Computed values

According to vdW-DF2, SiBr4 adsorbate on the clean (110) surface of molybdenum (coverage 0.89 per nm², reacted: split into SiBr (on Mo) and 3 × Br (on Mo), 3 Br-Si bonds opened) (remark: the same calculation in r2SCAN+rVV10 missed its lab check) has an adsorption energy with surface reaction, referenced to the gas-phase molecule (exothermic negative) of -5.44 eV.

At the HSE06-D3//r2SCAN+rVV10 level, O2/a-SiO2 (2.1 OSiMe3 nm⁻², 2.1 OH nm⁻²) (coverage 0.69 per nm², reacted: CH3O2 (with CH3 from the surface, on Si)) (remark: not checked against measurements; one small patch, and a learned potential made the glass; the surface is metastable, as it has a lower form; other products may be lower) shows an adsorption energy with surface reaction, referenced to the gas-phase molecule (exothermic negative) of -1.67 eV.